DFT results

Crystal & Symmetry & Method & DOS within ~0.4 eV of E_F [states/eV per atom] & G_Hill [GPa] & Modulus of elasticity (Hill average) [GPa] & Elastic stiffness c11 [GPa] & Elastic stiffness c12 [GPa] & Elastic stiffness c13 [GPa] \\
\hline
RhPt₂Zn₄ & I4/mmm & PBEsol & 0.289 & 59.83 & 160.1 & 238.2 & 108.5 & 149.5 \\